[PET-OMat-S (machine-learned potential)] RbBi2 (Fd-3m): mean atomic volume = 38.0 A^3/atom
[HSE06@PBE] InBPSb (R3m): computed band gap = 1.02 eV
[DFT (PBE)] ordered Cd0.5Zn0.5O (R3m) (remark: without LO-TO splitting): highest phonon wavenumber at q = 0 (without LO–TO splitting) = 513 cm^-1
[DFT (PBE)] Al4PtRhMo2 (R-3m), at 12 GPa (remark: doubtful): degree of spin polarisation around EF = -27.88 %
[DFT-LDA] WReS2Se2 (P3m1): magnetization M = 0.00 μ_B/atom
[r2SCAN meta-GGA] BiCr2 (I4/mmm) (remark: doubtful): computed band gap = 0.00 eV
[DFT (PBE)] InNiZr2Zn (Cmmm), at 2.5 GPa: mean atomic volume = 18.1 A^3/atom
[CHGNet 0.3.0 (machine-learned potential)] Ni3In2Bi2 (C2/m): mean atomic volume = 19.8 A^3/atom
[PET-OMat-S (machine-learned potential)] Cd6HfCa (P4/mmm), -0.8% uniaxial deformation along [100]: mean atomic volume = 23.1 A^3/atom
[MACE-MPA-0 (machine-learned potential)] ordered MgGe0.5Si0.5O3 (R3): G_VRH = 105.6 GPa, VRH-averaged elastic modulus E = 263.9 GPa, elastic constant C11 = 372.1 GPa, elastic constant C12 = 131.6 GPa, elastic constant C13 = 70.50 GPa, elastic constant C33 = 309.7 GPa
[Stillinger-Weber (force field)] Zn2SSe (P3m1): mean atomic volume = 21.4 A^3/atom
[DFT (PBE)] ordered Sn0.5Ge0.25Si0.25O2 (Pmmm), -1.6% uniaxial deformation along [100]: reciprocal of the direction-averaged inverse hole effective mass = 1.656 m_e, strain energy = 2.863 meV per atom, uniaxial stress (+ tensile, − compressive) = -5.229 GPa
[DFT (PBE)] dhcp Co: lowest ω_opt(Γ) (< 0 if imaginary) = 109.2 cm^-1
[RPBE] Cu3Bi (Fm-3m): mean atomic volume = 17.2 A^3/atom
[DFT (PBEsol)] Fe2Mn (C2/m), biaxially strained by +0.75% in the (001) plane: mean atomic volume = 10.5 A^3/atom
[PET-OMat-S (machine-learned potential)] ZnSiN2 (P3m1): lowest ω_opt(Γ) (< 0 if imaginary) = 165.6 cm^-1
[DFT (PBEsol)] Ge2SiN4 (Cc): mean atomic volume = 10.8 A^3/atom
[PBE0@PBE] ZrS2, two-dimensional (2D) nanosheet, biaxially strained in plane by -1%: ionisation energy = 7.18 eV
[AM05] NbMoCN (P3m1), +2.4% biaxial strain in the (0001) plane: computed band gap = 0.00 eV
[SCAN] Al2CuPtRu2 (P-4m2), at the lattice parameters of Co2PtCuAl2: density of states within about 0.2 eV of the Fermi energy = 1.050 states/eV per atom
[PBE0@PBE] ordered W0.5Mo0.5O3 (Pm), biaxially strained by -2% in the (001) plane: computed band gap = 3.27 eV
[GFN1-xTB (tight binding)] NbSi6C5Ge2 (R3m): density of states within about 0.4 eV of the Fermi energy = 0.390 states/eV per atom
[PET-OMat-S+D3(BJ) (machine-learned potential)] ordered K1.5Rb0.5CrO4 (P-3m1): mean atomic volume = 18.8 A^3/atom
[DFT (PBE)] Ta7Co6C8 (P6/m): formation energy from the elements = 0.04 eV per atom
[r2SCAN meta-GGA] NiCoGe (P3m1) (remark: doubtful: it includes the strain energy of another functional's geometry): formation energy from the elements = -0.11 eV per atom
[DFT-LDA] BiTiSr2Se6 (P4/mmm): computed band gap = 0.00 eV
[MS2] ZrTi2SnS8, sheet, +4% biaxial strain in its plane: EA = 5.76 eV
[GFN1-xTB (tight binding)] Ge3C (P3m1) (remark: without LO-TO splitting): highest phonon wavenumber at q = 0 (without LO–TO splitting) = 499 cm^-1
[DFT (PBEsol)] Ag2InGaSe4 (I-4): ρ_calc = 5.771 g/cm3, nearest-neighbor distance averaged over all atoms = 2.494 Å, a = 5.984 Å, cell length c = 11.51 Å, avg. NN distance at the Se site (4 neighbors) = 2.561 Å
[PET-OMat-S (machine-learned potential)] NiPtIr3Si5 (P4mm): formation energy from the elements = -0.28 eV per atom
[r2SCAN meta-GGA] ordered In0.75Ga0.25Se0.75S0.25, two-dimensional (2D) nanosheet, biaxially strained in plane by -0.75% (remark: doubtful): EA = 4.28 eV
[MACE-MPA-0 (machine-learned potential)] SnHfSr3O7 (I4mm), biaxially strained by +0.75% in the (001) plane: mean atomic volume = 15.0 A^3/atom